monoclinic CaYNiSe<sub>3</sub> [C2/m, No. 12]
functional: r²SCAN
average volume per atom: 23.0 A^3/atom

monoclinic C<sub>6</sub>H<sub>8</sub>Cl<sub>2</sub>N<sub>4</sub>S<sub>2</sub> [P2<sub>1</sub>/c, No. 14]
functional: r²SCAN+rVV10
shortest H–N distance: 1.02 Å
shortest C–H distance: 1.08 Å
shortest C–N distance: 1.31 Å
first-neighbor distance r(C–C): 1.36 Å
shortest C–S distance: 1.73 Å
shortest H–Cl distance: 2.09 Å